Q: What does r²SCAN+D4 give for Y3C2 (P-3m1, trigonal)?
A: The net magnetization is 0.00 μB/atom.

Task: estimate the isotropic Eliashberg theory in r²SCAN result for TiNb2C3 (Immm, orthorhombic).
Answer: Tc obtained from the isotropic Eliashberg equations with the r²SCAN functional 7.4 K